Computed values

Formula & Symmetry & System & Functional & Remark & Result \\
\hline
gaseous WEtF5⁺ & - & doublet, cation of: ethylpentafluorotungsten & ωB97X-D3(BJ) & - & min. Hirshfeld spin on one F atom 0.01; highest Hirshfeld atomic spin density on any F atom 0.05 \\
the Σ21 (111) twist grain boundary in diamond-cubic Si & - & - & DFT-HSE06 & not checked against measurements; the cut leaves faces that lie above the crystal's plain ones & separation work 2.78 J/m^2 \\
InGaZnO4 (amorphous) & - & Zn atom (bonded to 4 O; 3.18 Å from the defect) at an O vacancy (charge 0; the missing O was bonded to 1 In, 1 Ga and 2 Zn; nearest metals Ga at 1.8 Å, In at 2.3 Å, Zn at 2.5 Å, Zn at 2.5 Å and Zn at 3.2 Å) & DFT-r2SCAN & not checked against measurements; a learned potential made the glass; with the core hole its sign may differ & initial-state Zn 1s core-level binding energy shift relative to the Zn average in the defect-free film -0.57 eV; initial-state contribution to the Zn 1s binding energy shift, referenced to the same atom with no defect present -0.25 eV \\
bare Ru(0001) slab & - & full inhibitor layer of C6H6 (bound by C6H6 → C6H6*), A = 1.57 nm², θ = 2.5 molecules nm⁻² & transition-state theory on rev-vdW-DF2//r2SCAN+rVV10 & r2SCAN+rVV10 missed its lab check on layers' densities and losses & log10(k_des/s⁻¹) for molecular desorption at 150 °C -2.5; log10(k_des/s⁻¹) for molecular desorption at 250 °C 1.2; log10(k_des/s⁻¹) for molecular desorption at 350 °C 3.7; log10(k_des/s⁻¹) for molecular desorption at 450 °C 5.5 \\
a free-standing (-111) film of 5 cation layers cut from monoclinic (P21/c) Hf0.5Zr0.5O2 & - & Hf and Zr in alternate planes, with 4 × (O added as a peroxide) on each face per 44 Å² cell & r2SCAN+rVV10 & not checked against measurements & mean QTAIM charge of the cations in cation plane 1 from the surface with the higher vacuum level 2.62 e; mean QTAIM charge of the cations in cation plane 2 from the surface with the higher vacuum level 2.66 e; mean QTAIM charge of the cations in cation plane 3 from the surface with the higher vacuum level 2.67 e; mean QTAIM charge of the cations in cation plane 4 from the surface with the higher vacuum level 2.66 e; mean QTAIM charge of the cations in cation plane 5 from the surface with the higher vacuum level 2.62 e \\
bare Mo(110) slab & - & reaction Mo(MeCp)(CO)2(NO) → O* + C8H7MoNO2* (Mo(MeCp)(CO)2(NO) = dicarbonyl(methylcyclopentadienyl)(nitrosyl)molybdenum) at a full inhibitor layer of acetylacetone (enol) (bound by Hacac → C5H7O2* + ½ H2; 3.3 per nm²), less one molecule per cell,, 1.54 nm² slab cell, gas phase at 10 Pa & transition-state theory on rev-vdW-DF2//r2SCAN+rVV10 & not checked against measurements; a spectator ligand has slipped on or left its metal; from a constrained structure, not a true saddle; with estimated vibrations & log₁₀ of the net reaction rate per surface site (s⁻¹) at 150 °C, side reactions ignored 2.9; log₁₀ of the net reaction rate per surface site (s⁻¹) at 250 °C, side reactions ignored 1.5; log₁₀ of the net reaction rate per surface site (s⁻¹) at 350 °C, side reactions ignored 0.6 \\
Ti5Si3 & P63/mcm & - & RPBE & not checked against measurements & S_F, summed over both spins 13.6 Å⁻²; ⟨v_F⟩ 2.64 ×10⁵ m/s; N(E_F) 0.536 states/(eV atom) \\
the reaction CH2CHCHCO* → CHCHCHCO* + H* on Rh(111) & - & - & harmonic transition-state theory on rev-vdW-DF2 & this method missed its lab check on barriers & log₁₀ of the forward rate constant k_f (s⁻¹) at 200 °C 8.3; log₁₀ of the forward rate constant k_f (s⁻¹) at 300 °C 9.1; log₁₀ of the forward rate constant k_f (s⁻¹) at 400 °C 9.7; base-10 logarithm of the per-site reverse rate constant in s⁻¹ at 300 °C and unit coverages 8.0; log10 of the reactive sticking coefficient at 300 °C 0.0 \\
Si dangling bond back-bonded to three O atoms near the interface of SiO2 on Si0.5Ge0.5(001) strained to Si & - & 3.6 Å into the amorphous SiO2 from interface 2, total charge 0, reaction: Si• + H2O → Si-OH + H & HISS + transition-state theory with a kT/h prefactor & one path at one site in one model; an end point may not be fully relaxed; more than one step, with one saddle converged; the path dips below its end; not checked against measurements & log10(k_rev/s⁻¹) with zero-point energy correction at 125 °C 0.2; log10(k_rev/s⁻¹) with zero-point energy correction at 400 °C 5.6 \\
a-SiO2 slab with 4.1 surface OH per nm² & - & benzaldehyde adsorbed, 1.45 nm² supercell & transition-state theory on rev-vdW-DF2//r2SCAN+rVV10 & not checked against measurements; one patch of a glass that a learned potential made; the slab has a lower form & E_a(molecular desorption, 250 °C) in the Arrhenius rate law 1.15 eV; log10(k_des/s⁻¹) for molecular desorption at 150 °C 4.7; log10(k_des/s⁻¹) for molecular desorption at 250 °C 7.4; log10(k_des/s⁻¹) for molecular desorption at 350 °C 9.2; log10(k_des/s⁻¹) for molecular desorption at 450 °C 10.4 \\
amorphous In-Ga-Zn oxide (In:Ga:Zn = 10:1:1) & - & In atom (bonded to 5 O; to 6 O without the defect; 2.29 Å from the defect) at an O vacancy (charge +2; the missing O was bonded to 4 In; nearest metals In at 2.3 Å, In at 2.4 Å, In at 2.4 Å, In at 2.8 Å and In at 3.4 Å) & DFT-r2SCAN & not checked against measurements; a learned potential made the glass; without the cell's charged background, about 0.2 eV higher per unit of positive charge; with the core hole its sign may differ & initial-state In 1s core-level binding energy shift relative to the In average in the defect-free film 0.25 eV; initial-state contribution to the In 1s binding energy shift, referenced to the same atom with no defect present 0.32 eV \\
non-polar orthorhombic (Pbcn) HfO2 & - & clamped to the polar phase's (001) plane at -3% biaxial strain, in its own lowest orientation & r2SCAN+rVV10 & - & effective coordination number of Hf 5.8; mean bond distance of Hf to its bonded neighbours 2.068 angstrom; effective coordination number of O 2.9; mean bond distance of O to its bonded neighbours 2.068 angstrom \\